Calculated properties

[r2SCAN] geikielite (magnesium titanate), -3% uniaxial strain along [0001]: lowest zone-center optical phonon frequency (negative if imaginary) = 236.4 cm⁻¹, direction-averaged lattice contribution to the thermal conductivity at 300 K = 14.47 W m-1 K-1, lattice contribution to the thermal conductivity normal to the c axis at 300 K = 14.87 W m-1 K-1, c-axis κ_lat at 300 K = 13.67 W m-1 K-1, Tr(κ_L)/3 at 300 K with zero isotopic mass variance = 14.64 W m-1 K-1 [observed: unstrained MgTiO3 (R-3): thermal conductivity 6.7 W/(m K) (ceramic, 298 K, 1.7% porosity), thermal conductivity 7.53 W/(m K) (commercial dielectric ceramic grade)]
[HSE06] Ni2CuAl4 in I4/mmm: formation enthalpy = -0.46 eV per atom
[r2SCAN] SbRuO3 in R3c: volume per atom = 12.0 A^3/atom
[r2SCAN] Y2Sc2InN5 in R3m: lowest zone-center optical phonon frequency (negative if imaginary) = 87.24 cm⁻¹, direction-averaged lattice contribution to the thermal conductivity at 300 K = 8.582 W m-1 K-1, lattice contribution to the thermal conductivity normal to the c axis at 300 K = 9.684 W m-1 K-1, c-axis κ_lat at 300 K = 6.379 W m-1 K-1, Tr(κ_L)/3 at 300 K with zero isotopic mass variance = 8.587 W m-1 K-1
[PET-OMAD-S (machine-learned potential)] BaAu2SnS2Se2 in C2: incompressibility = 31 GPa
[PET-OMAD-S (machine-learned potential)] MgTi2C in R-3m: formation enthalpy = -0.54 eV per atom
[r2SCAN+rVV10] Sc2Te in P6_3/mmc: N(E) within ~0.2 eV of E_F = 1.828 states/eV per atom
[r2SCAN] TaIr5 in Cmmm, +1.5% biaxial strain in the (001) plane, other dimensions held: lowest zone-center optical phonon frequency (negative if imaginary) = 104.4 cm⁻¹
[HSE06] Mg2Zn2STe3 in Pmm2: lowest zone-center optical phonon frequency (negative if imaginary) = 48.78 cm⁻¹
[PET-OMat-S (machine-learned potential)] YWO4 in Cmmm: volume per atom = 13.5 A^3/atom
[N12] In6NP2As3 in P3m1, -2% biaxial strain in the (0001) plane: volume per atom = 24.1 A^3/atom
[HISS] Mg4Sc4CoNi in Cmmm: N(E) within ~0.4 eV of E_F = 0.329 states/eV per atom, spin polarization near the Fermi level = 11.74 %, maximum local spin moment = 1.840 μB, ΔE_mix vs. I4/mmm Mg2Sc2Co and I4/mmm Mg2Sc2Ni = -21.75 meV per atom